Simulation summary

formula  symmetry  functional  remark  bulk modulus K [GPa]
BiBr3  R-3  MACE-MPA-0+D3(BJ) (machine-learned potential)  -  11
rhombohedral BaP2HfO6  R-3  MACE-MPA-0+D3(BJ) (machine-learned potential)  doubtful: it relaxed to a cell whose proportions differ from the given one's by over 8%  76
trigonal KIrTe2  P-3m1  Hartree-Fock+SOC  -  46
Hg4ZnSeTe4  I-4m2  GGA-PBEsol  -  45
hexagonal Co3Cu  P6_3/mmc  EAM (force field)  -  173
Li3NbO4  I-43m  SevenNet-0 (machine-learned potential)  -  90
cubic NaBaHfNbO6  F-43m  GGA-PBEsol  -  182
CsCl-type CdLa  Pm-3m  GGA-PBEsol  -  50
monoclinic La2ScAlO6  C2/m  SevenNet-0+D3(BJ) (machine-learned potential)  -  164
cubic NbMoCo4  F-43m  MACE-MPA-0 (machine-learned potential)  -  212
NaRhS2  P-3m1  r²SCAN  -  75
triclinic La4ZnNi3O10  P-1  PET-OMat-S (machine-learned potential)  -  121